DFT-r2SCAN gives tetragonal VTi₂Ge₂ (space group P4/mbm, #127) a D(E) averaged from about 0.4 eV below to about 0.4 eV above EF of 0.598 states/eV per atom.
r2SCAN+SOC predicts that Nb substituting for Ta in Ta2Pd (space group Fmmm) (1 in 18) has a D(E) averaged from about 0.4 eV below to about 0.4 eV above EF of 0.755 states/eV per atom.
DFT-HSE06 predicts that Zn-site Al in tetragonal ZnPd₅Nb (space group P4/mmm, #123) (1 of 4 replaced) has a D(E) averaged from about 0.4 eV below to about 0.4 eV above EF of 0.150 states/eV per atom.
DFT-r2SCAN gives Mo-site vanadium (site 2 of 2) in hexagonal Mo₃K₂As₃ (space group P6̄m2, #187) (1 of 12 replaced) a D(E) averaged from about 0.4 eV below to about 0.4 eV above EF of 0.464 states/eV per atom.